Computed values

WC run on Ni2Co5Fe7 in P4/mmm, #123 finished: formation energy per atom = -0.02 eV/atom
MS1 run on PtFe2Mn in I4/mmm, #139, (100) face, 7.2 Å thick film (remark: not the ground state) finished: total magnetic moment per atom = 2.47 μ_B/atom
DFT-r2SCAN run on PbIn2HgI3Cl in Cm, #8 finished: formation energy per atom = -0.74 eV/atom
DFT-PBEsol run on NbTa3C4 in Pm-3m, #221 finished: formation energy per atom = -0.66 eV/atom
DFT-PBEsol run on LiMnPO5 in P-1, neutral O vacancy (site 4 of 5), 32-atom cell finished: net spin magnetisation per cell = 0.000 μ_B, largest local magnetic moment (spin contribution) = 2.996 μ_B
HISS run on Y2Te3 in Fddd, (001) surface, 12.9 Å film finished: CBM depth below vacuum = 3.67 eV
DFT (LDA) run on Ag8Sb in I4/mmm finished: DOS within ~0.2 eV of EF = 0.271 states/eV per atom
DFT (LDA) run on Cu2Al3 in P-3m1, (11-20) surface, 6.1 Å film (remark: doubtful: it includes the strain energy of another functional's geometry) finished: γ_surf = 1.39 J/m^2